First-principles data

rev-vdW-DF2//r2SCAN+rVV10 predicts that Cl-covered Rh(100) at a coverage of 10.5 Cl atoms/nm², starting from the clean surface (lateral cell area of 1.15 nm²) (remark: r2SCAN+rVV10 missed its lab check on level shifts; r2SCAN+rVV10's magnetism here may be an artefact) has a work function Φ of 5.60 eV and a shift in work function (ΔΦ) caused by the surface modification of 0.22 eV.